compound	system	method	remark	result
antipolar o-ZrO2 (211) film (Pbca, freestanding, 5 cation layers thick)	indexed on a 10.1 × 5.3 × 5.1 Å cell, at +1.5% biaxial strain, bare	r2SCAN+rVV10	not checked against measurements	average bond length in cation layer 1 from the surface (averaged over both surfaces) 2.130 Å; average bond length in cation layer 2 from the surface (averaged over both surfaces) 2.160 Å; average bond length in cation layer 3 from the surface (averaged over both surfaces) 2.161 Å
antipolar o-Hf0.5Zr0.5O2 (010) film (Pbca, freestanding, 6 cation layers thick)	indexed on a 10.0 × 5.2 × 5.1 Å cell, Hf and Zr in alternate planes, at -1.5% biaxial strain, bare	r2SCAN+rVV10	not checked against measurements	layer-averaged bond length for cation layer 1 (layer 1 at the face with the higher vacuum level) 2.059 Å; layer-averaged bond length for cation layer 2 (layer 1 at the face with the higher vacuum level) 2.123 Å; layer-averaged bond length for cation layer 3 (layer 1 at the face with the higher vacuum level) 2.131 Å; layer-averaged bond length for cation layer 4 (layer 1 at the face with the higher vacuum level) 2.131 Å; layer-averaged bond length for cation layer 5 (layer 1 at the face with the higher vacuum level) 2.124 Å; layer-averaged bond length for cation layer 6 (layer 1 at the face with the higher vacuum level) 2.059 Å
polar o-phase (Pca21) HfO2 (101) film with 8 layers of metal ions and vacuum on both sides	polar axis c, with 1 × (Cl⁻ added on the positive face and H⁺ added on the negative face) per 36 Å² cell	r2SCAN+rVV10	not checked against measurements	average bond length in cation layer 1 from the positive polar surface 2.104 Å; average bond length in cation layer 2 from the positive polar surface 2.143 Å; average bond length in cation layer 3 from the positive polar surface 2.132 Å; average bond length in cation layer 4 from the positive polar surface 2.134 Å; average bond length in cation layer 5 from the positive polar surface 2.131 Å; average bond length in cation layer 6 from the positive polar surface 2.130 Å